Simulation summary

Formula, Case, Theory, Remark, (-/+) CTL below the CBM [eV], (-/+) CTL above the VBM [eV]
N occupying the oxygen site in a-InGaZnO4 cooled from the melt at 3 K/ps, "in place of an O atom that had three In nearest neighbors at 2.06, 2.09 and 2.10 Å", DD-PBE0, "a learned potential made the glass; not checked against measurements, and a related check on crystals missed; one site in one model", 1.20, 2.38